Computed values

Q: What does SCAN give for a neutral Al vacancy (next to 10 Al) in LaFeAl11 (space group P-1, no. 2) (26-atom supercell, referenced to the pure elements) (remark: doubtful: it includes the strain energy of another functional's geometry)?
A: The defect formation energy is 0.21 eV.

Task: estimate the PET-MAD-S 1.6 (machine-learned potential) result for a neutral Ir vacancy (4-fold site) in LaIr2Ga2 (space group P4/nmm) (30-atom cell, from the pure elements).
Answer: defect formation energy 1.10 eV

Task: estimate the rev-vdW-DF2 result for a neutral Sb antisite on the Te site in AuSbTe2 (space group Cmmm, no. 65) (32-atom supercell, referenced to the pure elements) (remark: doubtful).
Answer: defect formation energy 0.01 eV

Q: What does MS-B86bl give for a neutral Te antisite on the In site in InBi2Te4 (space group R-3m, no. 166) (28-atom supercell, referenced to the pure elements) (remark: doubtful: it includes the strain energy of another functional's geometry)?
A: The defect formation energy is 1.20 eV.

Task: estimate the r2SCAN+rVV10 result for a neutral I vacancy (site 2 of 2) in Sn3Br2I4 (space group P-3m1, no. 164) (36-atom supercell, referenced to the pure elements).
Answer: defect formation energy 2.72 eV

Q: What does SCAN+rVV10 give for a neutral Rh antisite on the Sb site (4-fold site) in Sr2Rh4GeSb3 (space group P-4m2, no. 115) (30-atom supercell, referenced to the pure elements) (remark: doubtful: it includes the strain energy of another functional's geometry)?
A: The defect formation energy is 1.50 eV.

Task: estimate the PET-OMat-S (machine-learned potential) result for a neutral Sn self-interstitial in TaSn2S4Se2 (space group P-3m1, no. 164) (36-atom supercell, referenced to the pure elements) (remark: doubtful: it includes the strain energy of another functional's geometry).
Answer: defect formation energy 0.82 eV

Task: estimate the r2SCAN result for a neutral Fe antisite on the Pt site in FeRh2Pt (space group P4/mmm, no. 123) (32-atom supercell, referenced to the pure elements).
Answer: defect formation energy 0.63 eV

Q: What does LDA give for a neutral O interstitial defect in Cu2Cr3SbSe8 (space group R-3m, no. 166) (28-atom supercell, referenced to the pure elements) (remark: doubtful: it includes the strain energy of another functional's geometry)?
A: The defect formation energy is -0.32 eV.

Q: What does LDA give for a neutral P vacancy (site 1 of 3) in Y6P5As (space group C2/m, no. 12) (36-atom supercell, referenced to the pure elements) (remark: doubtful: it includes the strain energy of another functional's geometry)?
A: The defect formation energy is 3.53 eV.

Task: estimate the r2SCAN result for a neutral Co vacancy in tetragonal Sr2CoOsO6 (40-atom supercell, referenced to the pure elements) (remark: doubtful).
Answer: defect formation energy 2.17 eV

Q: What does PBEsol give for a neutral U vacancy in URh2Si2 (space group Fmmm) (30-atom cell, from the pure elements)?
A: The defect formation energy is 3.07 eV.

Task: estimate the LDA result for a neutral O interstitial defect in Ta4NbMo3 (space group Pmmm, no. 47) (32-atom supercell, referenced to the pure elements) (remark: doubtful: it includes the strain energy of another functional's geometry).
Answer: defect formation energy -3.63 eV

Task: estimate the HSE06 result for a neutral O vacancy (next to 1 V and 1 W) in VNbW2O10 (space group P4mm) (28-atom cell, from the pure elements) (remark: doubtful: it includes the strain energy of another functional's geometry).
Answer: defect formation energy 3.05 eV

Task: estimate the r2SCAN+D3(BJ)-ATM result for a neutral P vacancy (3-fold site) in SrP4 (space group P2_1/c, no. 14) (phosphorus-rich, 30 atoms/cell) (remark: doubtful: it includes the strain energy of another functional's geometry).
Answer: defect formation energy 1.56 eV

Task: estimate the MS-B86bl result for a neutral S-on-Se antisite (site 2 of 2) in Zn8S4Se3Te (space group Pmm2) (32-atom cell, from the pure elements) (remark: doubtful: it includes the strain energy of another functional's geometry).
Answer: defect formation energy -0.19 eV